surface step Ru(acac)2(CO)2* → Ru(acac)2(CO)* + CO* on a slab of Ru(0001) carrying 7.5 preadsorbed O atoms per nm², 1.59 nm² cell, acac: acetylacetonate / harmonic transition-state theory on RPBE//rev-vdW-DF2 (remark: any barrier to entering the layer is left out; may be too fast, as any rise to the separated fragments isn't counted) / common logarithm of the reaction probability per surface collision from the gas phase at 300 °C, layer blocking not included: -28.1